{"formula": "In0.75Al0.125Ga0.125As0.3125P0.6875–InAlAs (In fraction 0.75) heterointerface, (001) orientation, at the in-plane lattice constant of In0.625Al0.375As", "xc": "HSE06 with spin–orbit coupling", "conduction band offset (second layer relative to the first layer) [eV]": -0.143, "valence band offset (first layer relative to the second layer) [eV]": -0.184, "calculated E_g(first layer) [eV]": 1.19, "calculated E_g(second layer) [eV]": 0.866}
{"formula": "InP–InAsP (P fraction 0.625) heterointerface, (110) orientation, at the in-plane lattice constant of InP", "xc": "HSE06 with spin–orbit coupling", "conduction band offset (second layer relative to the first layer) [eV]": -0.134, "valence band offset (first layer relative to the second layer) [eV]": -0.273, "calculated E_g(first layer) [eV]": 1.38, "calculated E_g(second layer) [eV]": 0.977}
{"formula": "AlAsP (P fraction 0.6875)–AlP heterointerface, (001) orientation, at the in-plane lattice constant of AlAs0.3125P0.6875", "xc": "HSE06 with spin–orbit coupling", "conduction band offset (second layer relative to the first layer) [eV]": -0.137, "valence band offset (first layer relative to the second layer) [eV]": 0.170, "calculated E_g(first layer) [eV]": 2.09, "calculated E_g(second layer) [eV]": 2.13}
{"formula": "In0.0625Al0.5625Ga0.375As–AlAs heterointerface, (001) orientation, at the in-plane lattice constant of GaAs", "xc": "HSE06 with spin–orbit coupling", "conduction band offset (second layer relative to the first layer) [eV]": -0.228, "valence band offset (first layer relative to the second layer) [eV]": 0.285, "calculated E_g(first layer) [eV]": 1.92, "calculated E_g(second layer) [eV]": 1.97}
{"formula": "AlAsSb (Sb fraction 0.8125)–GaSb heterointerface, (110) orientation, at the in-plane lattice constant of GaSb", "xc": "HSE06 with spin–orbit coupling", "conduction band offset (second layer relative to the first layer) [eV]": -0.352, "valence band offset (first layer relative to the second layer) [eV]": -0.544, "calculated E_g(first layer) [eV]": 1.49, "calculated E_g(second layer) [eV]": 0.593}
{"formula": "Zn0.1875Cd0.8125Se/Hg0.1875Cd0.3125Mg0.5S0.625Se0.375 on Zn0.125Cd0.875Se(001)", "xc": "HSE06 with spin–orbit coupling", "conduction band offset (second layer relative to the first layer) [eV]": 0.264, "valence band offset (first layer relative to the second layer) [eV]": 0.416, "calculated E_g(first layer) [eV]": 1.48, "calculated E_g(second layer) [eV]": 2.16}
{"formula": "Al0.25Ga0.75As0.875P0.125–AlAsP (P fraction 0.1875) heterointerface, (001) orientation, at the in-plane lattice constant of GaAs", "xc": "HSE06 with spin–orbit coupling", "conduction band offset (second layer relative to the first layer) [eV]": -0.221, "valence band offset (first layer relative to the second layer) [eV]": 0.465, "calculated E_g(first layer) [eV]": 1.72, "calculated E_g(second layer) [eV]": 1.96}
{"formula": "InP–InAlAs (In fraction 0.25) heterointerface, (001) orientation, at the in-plane lattice constant of InP", "xc": "HSE06 with spin–orbit coupling", "conduction band offset (second layer relative to the first layer) [eV]": 0.509, "valence band offset (first layer relative to the second layer) [eV]": -0.140, "calculated E_g(first layer) [eV]": 1.38, "calculated E_g(second layer) [eV]": 1.75}
{"formula": "Hg0.4375Zn0.5625S0.4375Se0.5625–ZnSSe (Se fraction 0.875) heterointerface, (110) orientation, at the in-plane lattice constant of GaAs", "xc": "HSE06 with spin–orbit coupling", "conduction band offset (second layer relative to the first layer) [eV]": 0.840, "valence band offset (first layer relative to the second layer) [eV]": 0.216, "calculated E_g(first layer) [eV]": 1.28, "calculated E_g(second layer) [eV]": 2.34}
{"formula": "AlAsSb (Sb fraction 0.3125)–AlGaAs (Al fraction 0.125) heterointerface, (001) orientation, at the in-plane lattice constant of In0.6875Ga0.3125P", "xc": "HSE06 with spin–orbit coupling", "conduction band offset (second layer relative to the first layer) [eV]": -0.204, "valence band offset (first layer relative to the second layer) [eV]": -0.0539, "calculated E_g(first layer) [eV]": 1.47, "calculated E_g(second layer) [eV]": 1.22}
{"formula": "GaSb/Al0.9375Ga0.0625Sb on In0.0625Al0.9375Sb(001)", "xc": "HSE06 with spin–orbit coupling", "conduction band offset (second layer relative to the first layer) [eV]": 0.556, "valence band offset (first layer relative to the second layer) [eV]": 0.482, "calculated E_g(first layer) [eV]": 0.417, "calculated E_g(second layer) [eV]": 1.45}
{"formula": "GeSn (Sn fraction 0.125)–GeSn (Sn fraction 0.09375) heterointerface, (001) orientation, at the in-plane lattice constant of Si0.25Ge0.75", "xc": "HSE06 with spin–orbit coupling", "conduction band offset (second layer relative to the first layer) [eV]": 0.0309, "valence band offset (first layer relative to the second layer) [eV]": 0.0580, "calculated E_g(second layer) [eV]": 0.428}
{"formula": "CdS–Zn0.0625Cd0.375Mg0.5625S0.4375Se0.5625 heterointerface, (001) orientation, at the in-plane lattice constant of CdS", "xc": "HSE06 with spin–orbit coupling", "conduction band offset (second layer relative to the first layer) [eV]": 0.660, "valence band offset (first layer relative to the second layer) [eV]": -0.00616, "calculated E_g(first layer) [eV]": 2.11, "calculated E_g(second layer) [eV]": 2.76}
{"formula": "In0.6875Al0.125Ga0.1875As–In0.6875Al0.3125As0.1875P0.8125 heterointerface, (001) orientation, at the in-plane lattice constant of InP", "xc": "HSE06 with spin–orbit coupling", "conduction band offset (second layer relative to the first layer) [eV]": 0.578, "valence band offset (first layer relative to the second layer) [eV]": 0.411, "calculated E_g(first layer) [eV]": 0.708, "calculated E_g(second layer) [eV]": 1.70}
{"formula": "GaSb–Al0.4375Ga0.5625As0.125Sb0.875 heterointerface, (001) orientation, at the in-plane lattice constant of GaSb", "xc": "HSE06 with spin–orbit coupling", "conduction band offset (second layer relative to the first layer) [eV]": 0.247, "valence band offset (first layer relative to the second layer) [eV]": 0.230, "calculated E_g(first layer) [eV]": 0.589, "calculated E_g(second layer) [eV]": 1.07}
{"formula": "GaAs–In0.1875Al0.375Ga0.4375As heterointerface, (001) orientation, at the in-plane lattice constant of In0.125Al0.875As", "xc": "HSE06 with spin–orbit coupling", "conduction band offset (second layer relative to the first layer) [eV]": 0.183, "valence band offset (first layer relative to the second layer) [eV]": 0.234, "calculated E_g(first layer) [eV]": 1.14, "calculated E_g(second layer) [eV]": 1.56}